Computed values

Task: estimate the DFT (r2SCAN) result for the (100) surface of InGaAs2 (P-4m2) (10.4 Å film).
Answer: calculated electronic band gap 1.02 eV
Experiment gives bulk Ga0.5In0.5As (alloy, F-43m) a band gap of 0.81 eV.

Task: estimate the hybrid DFT (HSE06) result for the (110) surface of rock-salt ScSe (Fm-3m) (15.3 Å film).
Answer: near-Fermi-level density of states (DOS, window half-width ≈ 0.2 eV) 0.504 states/eV per atom

Task: estimate the DFT (r2SCAN) result for a neutral vanadium vacancy defect (Va(V)) in PtRhV₂ (Cmmm) (periodic cell with 32 atoms).
Answer: mean outward relaxation of the nearest neighbours around the defect -0.013 Å and largest displacement of a host atom 0.028 Å

Task: estimate the r2SCAN+D3(BJ) result for a neutral Zr-on-Pt antisite in ZrPtS3Se (P3m1) (24-atom cell, from the pure elements).
Answer: ΔEf -2.86 eV

Task: estimate the r2SCAN+D3(BJ) result for GeS₄Se₆Sn₄ (Cm).
Answer: lattice parameter along the a axis 22.90 Å, b 3.717 Å, c-axis length 8.865 Å, density 5.208 g/cm³, ⟨dNN⟩ 2.580 Å and β angle of the conventional unit cell 103.8 degrees

Q: What does PET-OMat-S (machine-learned potential) give for BaFe2H6 (P6/mmm)?
A: The lowest ω_opt(Γ) (< 0 if imaginary) is 87.97 cm-1.

Task: estimate the hybrid DFT (HSE06) result for the (110) surface of Cu7Al3 (C2/m) (7.1 Å film).
Answer: near-Fermi-level density of states (DOS, window half-width ≈ 0.2 eV) 0.217 states/eV per atom

Task: estimate the HISS result for a (110)-oriented film of AgAl₃Y₄ (roughly 10 Å in thickness, outermost Al sites occupied by Ga).
Answer: near-Fermi-level density of states (DOS, window half-width ≈ 0.2 eV) 0.500 states/eV per atom

Task: estimate the DFT (PBEsol) result for the (010) surface of HfW2TiO8 (Imm2) (10.2 Å film).
Answer: near-Fermi-level density of states (DOS, window half-width ≈ 0.2 eV) 0.292 states/eV per atom

Task: estimate the DFT (PBEsol) result for B₄HfZr (P6/mmm).
Answer: compression modulus 256 GPa

Task: estimate the DFT (PBEsol) result for Al₅Mo₂Ni (P4/mmm).
Answer: near-Fermi-level density of states (DOS, window half-width ≈ 0.4 eV) 0.669 states/eV per atom

Task: estimate the hybrid DFT (HSE06) result for Ge₅S₅Se (P1).
Answer: near-Fermi-level density of states (DOS, window half-width ≈ 0.4 eV) 0.278 states/eV per atom

Q: What does BEEF-vdW give for germanium-site bismuth (BiGe) (site 1 of 5) in Ge₅Si₅Sn₆ (P3m1) (1 out of 15)?
A: The calculated HOMO-LUMO gap is 0.000 eV.

Task: estimate the DFT (r2SCAN) result for a neutral hydrogen vacancy defect (VH) in LiH₃N₃C₃O₃Cl (R3m) (periodic cell with 28 atoms).
Answer: net spin magnetisation per cell 1 μB and largest local spin magnetic moment μ_spin 0.436 μB

Q: What does vdW-DF3-opt1 give for a (100) slab of AuCs₃Ge₄ (Pmmn) (10.7 Å thick film)?
A: The valence band maximum below the vacuum level is 2.67 eV.

Q: What does DFT (PBEsol) give for O₃TiV (R3c) (remark: not the ground state)?
A: The largest local spin magnetic moment μ_spin is 1.093 μB.